Simulation summary

Q: What does HSE06-D3(BJ)//r2SCAN+rVV10 give for the reaction Mo(NtBu)2(NMe2)2 → MoC12H30N4(H)* (in which the surface's Si-H bond parts, with what it took from the surface in brackets; Mo(NtBu)2(NMe2)2 = bis(tert-butylimido)bis(dimethylamido)molybdenum) on Si(100)-(2×1):H with one H per dimer atom (2.36 nm² supercell) (remark: r2SCAN+rVV10 missed its lab check on barriers; from a constrained structure, not a true saddle)?
A: The surface reaction barrier starting from the adsorbed state is 0.31 eV and the transition-state energy relative to the separated reactants is -0.53 eV.

Task: estimate the optB88-vdW//r2SCAN+rVV10 result for the reaction Ru(cymene)(C6H7)* + H2 → Ru(C6H7)(H2)* + cymene (with the co-reactant's H-H bond parted) on Cu2O(100) with 5.6 bridging OH per nm² (a model of copper's native oxide), carrying the product of Ru(cymene)(chd) → C16H21Ru* + H* (by C-H scission, and then H2O leaves to the gas, taking the surface's OH with it) (1.43 nm² supercell) (remark: not checked against measurements; a lower path may exist; crowded by its periodic images; from a constrained structure, not a true saddle; the precursor's own reaction is doubtful).
Answer: surface reaction barrier starting from the adsorbed state 1.47 eV

Q: What does RPBE//r2SCAN+rVV10 give for the reaction C2H5S* → C2H4 + SH* at a full inhibitor layer of diethyl disulfide (bound by Et2S2 → 2 C2H5S*; 2.6 per nm²) on Mo (110), bare (1.54 nm² supercell) (remark: r2SCAN+rVV10 missed its lab check on layers' densities and losses; from a constrained structure, not a true saddle; the saddle may be that of another motion)?
A: The activation barrier is 1.36 eV.

Q: What does r2SCAN+rVV10 give for the reaction C7H5O2* → C7H5O* + O* at a full inhibitor layer of benzoic acid (bound by PhCOOH → C7H5O2* + ½ H2; 5.6 per nm²) on clean TiN(100) surface (1.78 nm² supercell) (remark: this method missed its lab check on layers' densities and losses)?
A: The activation barrier is 2.73 eV.